Calculated properties

crystal  space group  system  functional  remark  result
monoclinic HfO2  P21/c  interstitial Ag, charge +1, atom: Ag with 6 O at 2.13 to 2.64 Å and 3 Hf at 2.57 to 2.84 Å, part of the defect  r²SCAN ΔSCF  such values missed their lab check, which had only other elements  ΔEB(Ag 3d) relative to Ag_Hf (q = -3) 3.55 eV; initial-state component of the Ag 3d XPS chemical shift, referenced to silver substituting for hafnium in the -3 charge state 4.16 eV; final-state relaxation contribution to the Ag 3d BE shift (reference: Ag on the Hf sublattice at charge -3) -0.61 eV
Si3Ge:Bi (P-4m2, [Bi] = 2.5×10²⁰ cm⁻³, 2.08% of Ge sites)  -  ordered alloy supercell, periodic charge-neutral doping, pristine r2SCAN lattice constants  r2SCAN  the same calculation in HSE06 missed its lab check  Δm*_opt/m*_opt due to SOC (rigid-band undoped host, same electron count) 0.0 %
clean Mo(110) surface  -  reaction MoOCl4 → MoCl4* + O* at a full inhibitor layer of 3-hexyne (bound by hexyne → C6H9* + ½ H2; 3.3 per nm²), 1.54 nm² surface unit cell, gas-phase pressure of 10 Pa  transition-state theory on optB88-vdW//r²SCAN+rVV10  not checked against measurements; from a constrained structure, not a true saddle; the adsorbed precursor is ionized, so this holds only at about one per cell; with estimated vibrations  log10(k/s⁻¹) from the adsorbed state at 400 °C 9.9; log₁₀ of the forward reaction rate per surface site (s⁻¹) at 400 °C, back reaction ignored 4.1
melt-quenched amorphous InGaZnO4 (quench rate 270 K/ps)  -  O atom (of a hydroxyl; neighbours Zn at 1.99 Å (which has 4 O), In at 2.17 Å (6 O), In at 2.45 Å (6 O); H at 1.006 Å; 1.01 Å from the defect) at interstitial H (charge -1; as a hydroxyl; nearest metals Ga at 2.5 Å, Zn at 2.6 Å, Zn at 2.7 Å, In at 2.7 Å and Zn at 2.8 Å)  HSE06 on r²SCAN geometries  such values missed their lab check; a learned potential made the glass; it may ionize in a larger cell; metals trap two of the electrons, and in HSE06 such forms are almost never as stable as charge +1; includes a lasting rearrangement of the glass  C_Q(¹⁷O) -3.95 MHz; quadrupolar asymmetry 0.53
SiHF3 surface species on NiSi(010) with Ni and Si in the outermost layer (axis lengths b < a < c)  -  -  rev-vdW-DF2  some starts fell apart, so it may be short-lived  minimum adsorbate–surface Si–Ni distance 2.24 Å; minimum adsorbate–surface H–Ni distance 1.54 Å; d_max(F-Si) within the adsorbate 1.62 Å; intramolecular Si–H bond length of the adsorbed species 1.79 Å
F interstitial at the coincidence-site-lattice interface between Al3Sc(111) and Ta-terminated TaN(0001) with the WC structure  -  interfacial solute density of one atom per 0.87 nm², 1:4 surface cells in coincidence at 0°, TaN side strained by -1.6% and -1.6%  PBEsol  the same calculation in r2SCAN missed its lab check; an idealized interface, with no sites tried inside the TaN; the conductor would break within itself first  effect of solute on work of separation, per solute atom, Rice-Wang (positive = cohesion-enhancing, negative = embrittling), TaN-side fracture surface carrying the solute -2.62 eV
aqueous conversion of [Ca(NH2OH)(H2O)7]²⁺ (square antiprismatic, singlet, ligand bound by 1 O on N, protonated at amine N) to [Ca(NH2OH)(H2O)8]²⁺ (tricapped trigonal prismatic, singlet, ligand bound by 1 amine N, protonated at O on N)  -  balanced by liquid water; ligand, in any protonation state: hydroxylamine  ωB97M-V/SMD//B3LYP-D4 with no outer waters  not checked against measurements  standard Gibbs energy change at 25 °C 10.6 kJ/mol
alpha-quartz germanium(IV) oxide  P3_121  Mo-on-Ge substitution  HSE06  -  shortest Mo–O separation, defect charge +2 1.75 Å; off-centre displacement of the Mo atom at charge +2 0.02 Å; shortest Mo–O separation, defect charge +1 1.81 Å; off-centre displacement of the Mo atom at charge +1 0.01 Å; shortest Mo–O separation, defect charge 0 1.88 Å; off-centre displacement of the Mo atom at charge 0 0.06 Å
surface reaction cyclo[CH(SiH2)CHCHCHCH]* → (C5H5)* + SiH2* over the Si-terminated (111) plane of NiSi2  -  -  harmonic transition-state theory on optB88-vdW//rev-vdW-DF2  the same calculation in rev-vdW-DF2 missed its lab check on barriers  log10 of the forward rate constant in s⁻¹ at 200 °C 1.6; log10 of the forward rate constant in s⁻¹ at 300 °C 3.9; log10 of the forward rate constant in s⁻¹ at 400 °C 5.5; log10(k_rev/s⁻¹) at 300 °C, per site at unit coverages 5.5
clean Cu(111) surface  -  reaction [CH3O3S]* + Ru(tmm)(CO)3 → [CH3O3S]Ru(tmm)(CO)2* + CO (Ru(tmm)(CO)3 = tricarbonyl(trimethylenemethane)ruthenium) at a full inhibitor layer of methanesulfonic acid (bound by MeSO3H → CH3SO3* + ½ H2; 5.4 per nm²), 1.48 nm² supercell  r²SCAN+rVV10  an unconfirmed saddle; the reference layer relaxed to a lower form  reacting Ru-O distance at the transition state 2.94 Å; reacting Ru-C distance at the transition state 2.86 Å
CoSi2 (cobalt disilicide)  Fm-3m  Sn-on-Co substitution  r²SCAN + defect scattering theory  not checked against measurements  residual resistivity increase per at.% of defects, dilute limit 4.91 μΩ cm per at.%
a-SiO2 with an OH site density of 4.1 sites/nm²  -  reaction O-[C3H9Si]* + HfCp(NMe2)3 → O-Hf(C5H5)(NMe2)2* + [C3H9Si]NMe2 (HfCp(NMe2)3 = (cyclopentadienyl)tris(dimethylamido)hafnium) at a full inhibitor layer of (dimethylamino)trimethylsilane (bound by SiMe3(NMe2) + H* → SiC3H9* + C2H7N; 2.8 per nm²), 1.45 nm² supercell  r²SCAN+rVV10  not checked against measurements; one patch of a glass that a learned potential made; the slab has a lower form  reaction energy before product desorption, relative to the separated reactants -0.21 eV; overall reaction energy, separated reactants to separated products -0.15 eV